First-principles data

We ran r2SCAN+rVV10 with HSE06 band edges on a substitutional tin impurity at the bismuth site (Sn_Bi) in rhombohedral BiI3 (space group R-3) and found that its N_unpaired (q = +1) is 0.00, its N_unpaired (q = 0) is 1 and its N_unpaired (q = -1) is 0.00. We ran DFT-r2SCAN on a (11-1)-oriented surface of TiSn9O20 (space group C2/m) (5 O termination above TiSn4, from the bulk band edges) and found that its VBM depth below vacuum is 8.22 eV. When a substitutional fluorine impurity at the tellurium site (F_Te) in Ag2CdSiTe2Se2 (space group C2) (in the growth limit that most favours this defect) is calculated with r2SCAN+rVV10 with HSE06 band edges, the defect formation energy at the valence band maximum (q = +1) is 0.70 eV, the defect formation energy at the valence band maximum (q = 0) is 2.01 eV and the defect formation energy at the valence band maximum (q = -1) is 3.47 eV. We ran r2SCAN+rVV10 on a randomly mixed alloy of Hg0.633Ge0.367Te (space group F-43m) (remark: The cell didn't keep the structure that is given, since its atoms moved up to 1.7 Å from their sites and it was strained by 25%, so its values are those of a distorted form) and found that its mixing enthalpy ΔH_mix is -54.8 meV/atom, its regular solution parameter Ω is -0.472 eV per shared site, its density is 7.35 g cm⁻³ and its excess volume over the linear Vegard interpolation between end members is -4.0 %.